Formula  Space group  Functional  Remark  Volume [Å³ per atom]
Co3Ni  I4/mmm  EAM (force field)  -  11.1
Co2MnAs2  P-3m1, no. 164  DFT (PBEsol)  -  13.4
GeSnSSe3  P1  rev-vdW-DF2  -  23.9
Cd3ZnSTe2Se  Pm  BEEF-vdW  -  31.1
GaCo2Nb2Sb  I-42d, no. 122  r²SCAN+rVV10  -  16.2
barium gallate (BaGa2O4)  P6322, no. 182  hybrid DFT (HSE06)  -  16.0
Ga2Zn6Mg  Immm, no. 71  DFT (r2SCAN)  -  16.2
Ni2Pd2Ru4Si7Ge  Cm, no. 8  PET-OMat-S (machine-learned potential)  -  13.8
Sc2AsS  R-3m, no. 166  DFT (r2SCAN)  -  19.1
CaCsHF2  P4/mmm, no. 123  revTPSS  -  19.0
Al8Pt4MoTaTi2  Fmm2, no. 42  MACE-MPA-0 (machine-learned potential)  -  15.7
Sr5N2S2  C2/m, no. 12  PET-OMAD-S (machine-learned potential)  -  24.5
Sn2TiZrS4Se4  P-1, no. 2  rev-vdW-DF2  doubtful: it relaxed to a cell whose proportions differ from the given one's by over 8%  23.7
PbNbTa7  Imm2, no. 44  r²SCAN+rVV10  -  18.5
CuCdCa2O4  Cmmm, no. 65  MACE-MPA-0 (machine-learned potential)  -  13.3
PbCs2Cl2Br2  I4/mmm, no. 139  PET-MAD-S 1.6 (machine-learned potential)  -  41.4
MoV6Ge  Pm-3, no. 200  DFT (r2SCAN)  -  13.7
AlCuPt2  Pmmm, no. 47  DFT (PBEsol)  -  13.6
Ga3BNAs3  Cm, no. 8  DFT (r2SCAN)  -  17.6
BiPd3Mg2  C2/m, no. 12  GAM  -  18.5
GaAl3Ag4S8  C2, no. 5  hybrid DFT (HSE06)  -  21.4
SnFe5  P2/m, no. 10  MACE-MPA-0 (machine-learned potential)  -  13.1
GeSnSeTe  Cm, no. 8  PET-OMAD-S (machine-learned potential)  -  26.3
K2AsPH2  P1, no. 1  PET-MAD-S 1.6 (machine-learned potential)  -  26.7